Calculated properties

We ran r2SCAN+rVV10 on octafluorocyclobutane adsorbed on a free sheet of graphene (intact molecule, surface coverage 0.77 nm^-2) (remark: not checked against measurements) and found that its adsorption energy, negative when adsorption is favourable is -0.35 eV. We ran RPA+rSE@PBEsol//r2SCAN+rVV10 on AlMe2Cl adsorbed on hydroxylated hexagonal La2O3(0001), with 10.0 OH per nm² (intact molecule, surface coverage 0.83 nm^-2) (remark: not checked against measurements; one of several forms of this termination; counts from the monomer, though the vapour can be largely dimers; the surface is metastable, as it has a lower form) and found that its adsorption energy, negative when adsorption is favourable is -2.65 eV. We ran CCSD(T)-corrected RPA+rSE//r2SCAN+rVV10 on HCl adsorbed on amorphous SiO2 with 4.1 F per nm² (coverage 0.69 per nm², intact) (remark: not checked against measurements; one small patch, and a learned potential made the glass; the surface is metastable, as it has a lower form) and found that its adsorption energy, negative when adsorption is favourable is -0.24 eV. When Mo(PF₃)₆ adsorbed on Mo(110) with an O precoverage of 6.8 nm⁻² (lateral cell area: 1.75 nm²) is calculated with RPBE//rev-vdW-DF2 (remark: the same calculation in rev-vdW-DF2 missed its lab check on clean surfaces), the surface binding energy of the adsorbate, Eb (negative if bound) is 0.43 eV and the weakening of adsorption relative to the clean surface (positive if weaker) is 0.05 eV. We ran r2SCAN+rVV10//rev-vdW-DF2 on RuCl₄ adsorbed on the Al-terminated RuAl(100) surface (remark: the same calculation in rev-vdW-DF2 missed its lab check; may be bound too weakly, as this method favours another spin) and found that its surface binding energy of the adsorbate, Eb (negative if bound) is -7.04 eV and its formation energy (reference species: Ru(s), HCl(g), H₂(g)) is -5.19 eV. We ran optB88-vdW//rev-vdW-DF2 on EtCpH adsorbed on Ni/Si-terminated NiSi(010) (axes b < a < c) (EtCpH: 1-ethylcyclopentadiene) (remark: the same calculation in rev-vdW-DF2 missed its lab check) and found that its surface binding energy of the adsorbate, Eb (negative if bound) is -2.38 eV and its E_form using CH₄ gas and H₂ gas as references is 4.70 eV. We ran ωB97M-V//r2SCAN+rVV10 on NH2 adsorbed on Si0.5Ge0.5(100)-(2×1), with one Cl on each dimer atom (coverage 0.82 per nm², intact) (remark: not checked against measurements; distant slab atoms move, so it may depend on the cell's size; one random arrangement of the alloy; at best metastable, as a reacted form is lower in r2SCAN+rVV10; a bond of the surface opens) and found that its adsorption energy, negative when adsorption is favourable is -2.10 eV. We ran HSE06-D3//r2SCAN+rVV10 on GaCl3 adsorbed on bare bixbyite In2O3(111) (coverage 0.56 per nm², intact) (remark: not checked against measurements; counts from the monomer, though the vapour can be largely dimers) and found that its adsorption energy, negative when adsorption is favourable is -2.98 eV. When MoOCl₃ adsorbed on the Si-terminated Mo₃Si(110) surface is calculated with rev-vdW-DF2 (remark: this method missed its lab check), the surface binding energy of the adsorbate, Eb (negative if bound) is -3.24 eV and the formation energy w.r.t. Mo(s) + HCl(g) + H₂O(g) + H₂(g) is -3.66 eV. We ran ωB97M-V//r2SCAN+rVV10 on HCOOH adsorbed on single-layer WSe₂ without a substrate (intact molecule, surface coverage 0.66 nm^-2) (remark: not checked against measurements) and found that its adsorption energy, negative when adsorption is favourable is -0.25 eV. When SiF₂ on clean α-Al₂O₃(0001) (intact molecule, surface coverage 0.73 nm^-2) is calculated with rev-vdW-DF2//r2SCAN+rVV10 (remark: not checked against measurements; partly dissociated, with a bond stretched by over 18%; at best metastable, as a reacted form is lower in r2SCAN+rVV10), the adsorption energy, negative when adsorption is favourable is -1.82 eV. We ran HSE06-D3//r2SCAN+rVV10 on GaEt3 adsorbed on AlN(0001), with NH2 on three in four of the top Al atoms and NH3 on the rest (intact molecule, surface coverage 1.00 nm^-2) (remark: not checked against measurements; the slab has an unscreened polarization field) and found that its adsorption energy, negative when adsorption is favourable is -0.94 eV. When SiMe3(OH) adsorbed on Si(100)-(2×1), with one H on each dimer atom (intact molecule, surface coverage 0.85 nm^-2) is calculated with rev-vdW-DF2//r2SCAN+rVV10 (remark: not checked against measurements), the adsorption energy, negative when adsorption is favourable is -0.37 eV. When SF6 adsorbed on bare NiAl(110) (coverage 1.08 per nm², intact) is calculated with r2SCAN+rVV10 (remark: this method missed its lab check; at best metastable, as a reacted form is lower in r2SCAN+rVV10), the adsorption energy, negative when adsorption is favourable is -0.21 eV. When SiFI₃ adsorbed on CsCl-type RuSi(110) with Ru/Si termination is calculated with r2SCAN+rVV10//rev-vdW-DF2 (remark: the same calculation in rev-vdW-DF2 missed its lab check; some starts fell apart, so it may be short-lived), the surface binding energy of the adsorbate, Eb (negative if bound) is -1.20 eV and the formation energy (gas-phase reference states: HF, SiH₄, HI, H₂) is -4.53 eV. We ran optB88-vdW//rev-vdW-DF2 on AlF₃ adsorbed on the Al-terminated Al₃Ta(110) surface (remark: the same calculation in rev-vdW-DF2 missed its lab check) and found that its surface binding energy of the adsorbate, Eb (negative if bound) is -2.41 eV and its formation energy (reference species: Al(s), HF(g), H₂(g)) is -6.48 eV.